Computed values

[r2SCAN] Lu₂MoO₆(101) surface (space group I4̄2m, No. 121), 15.4-Å-thick slab: calculated band-gap energy = 3.37 eV